Simulation summary

DFT (r2SCAN) run on Sn2Sr [P63mc] finished: energy of formation = -0.60 eV/atom
hybrid DFT (HSE06) run on W2BaK2O8 [R-3m] finished: calculated band gap = 6.46 eV
r2SCAN+rVV10 run on EuCl9 [P1] finished: energy of formation = -1.02 eV/atom
DFT (r2SCAN) run on Ag2Ra [I41/amd] finished: net moment = 0.00 μB/atom
DFT (r2SCAN) run on BaSbO3 [R-3] finished: volume = 15.3 Å³/atom
DFT (r2SCAN) run on BeAs [I41/amd] finished: net moment = 0.00 μB/atom
DFT (PBEsol) run on Zn8BN [P3m1], wavelength: 532, thickness: 10 finished: least plasma energy over polarisations = 0.98 eV, ratio of the second-greatest to the greatest of the three principal plasma energies = 1, width of the clear window above the lowest plasmon = 0.00 eV, reflectance at 532 nm = 76 %, plasmonic quality −ε1/ε2 at 532 nm = 0.55, lightness L* = 89
hybrid DFT (HSE06) run on monoclinic RuP4 finished: calculated least direct gap = 1.61 eV; vs experiment: band gap 0.38 eV (r, CdP4 type, powder, 300 to 500 K, thermal gap, twice the resistivity activation energy, resistivity vs temperature)
DFT (r2SCAN) run on Cu2SrSiAs [I4mm] finished: volume = 17.9 Å³/atom
hybrid DFT (HSE06) run on BeLi2SbH [R3m] finished: energy of formation = -0.37 eV/atom
DFT (r2SCAN) run on pyrochlore Lu2Ti2O7 [Fd-3m] finished: net moment = 0.00 μB/atom
hybrid DFT (HSE06) run on Mg2Te3O8 [C2/c] finished: calculated band gap = 4.92 eV